First-principles data

BAl2P2As (P3m1)
functional: r2SCAN
hole eff. mass (directional harmonic avg.): 0.325 mₑ